DFT results

## clean Au(111), ordered monolayer of the amine C4H11N (R-NH2 → RNH2*, R = butyl)
rev-vdW-DF2 results
remark: not checked against measurements; without the herringbone reconstruction; a small difference, which magnifies errors; at one density or more, not every molecule is bonded to the surface
ΔE per added molecule (3.92 → 4.58 molecules/nm², ΔE < 0 favorable): 0.3 eV
ΔE per added molecule (4.58 → 5.49 molecules/nm², ΔE < 0 favorable): -1.5 eV

## bare Pt(111), ordered monolayer of the alkyne C8H6 (R-C≡CH → RCC* + ½ H2, R = phenyl)
rev-vdW-DF2 results
remark: not checked against measurements; a small difference, which magnifies errors; at one density or more, includes a rearrangement of the surface
ΔE per added molecule (4.28 → 5.00 molecules/nm², ΔE < 0 favorable): -1.9 eV

## adsorbate-free RuO2(110), ordered monolayer of the thiol C8H18S (R-SH → RS* + H*, R = octyl, H* on a surface anion)
r2SCAN+rVV10 on rev-vdW-DF2 geometries results
remark: not checked against measurements; r2SCAN+rVV10's magnetism here may be an artefact; a small difference, which magnifies errors; at one density or more, without spin, though the layer may be magnetic
ΔE per added molecule (2.55 → 3.40 molecules/nm², ΔE < 0 favorable): -2.0 eV

## clean rutile SnO2(110), ordered monolayer of the carboxylic acid C5H10O2 (R-COOH → RCOO* + H*, R = butyl, H* on a surface anion)
BEEF-vdW on rev-vdW-DF2 geometries results
remark: not checked against measurements; sensitive to the slab's thickness; a small difference, which magnifies errors
ΔE per added molecule (2.33 → 3.11 molecules/nm², ΔE < 0 favorable): -1.6 eV

## pristine (10-10) surface of wurtzite ZnO, ordered monolayer of the phosphonic acid C6H6F9O3P (R-PO(OH)2 → RPO3H* + H*, R = 1H,1H,2H,2H-perfluorohexyl, H* on a surface anion)
rev-vdW-DF2 results
remark: not checked against measurements; a small difference, which magnifies errors
ΔE per added molecule (1.99 → 2.39 molecules/nm², ΔE < 0 favorable): -3.8 eV
ΔE per added molecule (2.39 → 2.98 molecules/nm², ΔE < 0 favorable): -4.0 eV

## bare WC(0001), ending in W, ordered monolayer of the amine C8H19N (R-NH2 → RNH2*, R = octyl)
optB88-vdW on rev-vdW-DF2 geometries results
remark: not checked against measurements; a small difference, which magnifies errors
ΔE per added molecule (3.90 → 4.55 molecules/nm², ΔE < 0 favorable): -1.8 eV
ΔE per added molecule (4.55 → 5.47 molecules/nm², ΔE < 0 favorable): -1.3 eV

## clean Cu(100), ordered monolayer of the alcohol C8H18O (R-OH → RO* + ½ H2, R = octyl)
BEEF-vdW on rev-vdW-DF2 geometries results
remark: not checked against measurements; a small difference, which magnifies errors
ΔE per added molecule (3.94 → 4.51 molecules/nm², ΔE < 0 favorable): -0.5 eV
ΔE per added molecule (4.51 → 5.26 molecules/nm², ΔE < 0 favorable): 0.6 eV

## 4H-SiC(0001) slab whose top Si atoms each carry one OH, ordered monolayer of the silanetriol C10H7F17O3Si (O-H* + R-Si(OH)3 → O-Si(OH)2R* + H2O, R = 1H,1H,2H,2H-perfluorodecyl)
optB88-vdW on rev-vdW-DF2 geometries results
remark: not checked against measurements; on the hexagonally stacked one of this polytype's two terraces; the silanes aren't cross-linked; a small difference, which magnifies errors; at one density or more, the reference surface relaxed to a lower form
ΔE per added molecule (2.44 → 3.05 molecules/nm², ΔE < 0 favorable): -0.8 eV
ΔE per added molecule (3.05 → 3.49 molecules/nm², ΔE < 0 favorable): -1.4 eV